When RhCl(PF₃)₂(a) → Rh(PF₃)₂(a) + Cl(a) on the Rh(211) surface with a preadsorbed boron density of 11.2 atoms/nm² (1.78 nm² of surface per periodic cell) is calculated with harmonic transition-state theory on optB88-vdW//rev-vdW-DF2 (remark: the same calculation in rev-vdW-DF2 missed its lab check on clean surfaces' barriers; the surface itself rearranges; a bond is so stretched that an adsorbate may be little more than its pieces; it may split as it lands; only an estimate, as no saddle converged; may be too fast, as any rise to the separated fragments isn't counted), the decadic logarithm of the forward rate coefficient in s⁻¹ at 200 °C is 10.2, the decadic logarithm of the forward rate coefficient in s⁻¹ at 300 °C is 10.7 and the decadic logarithm of the forward rate coefficient in s⁻¹ at 400 °C is 10.9.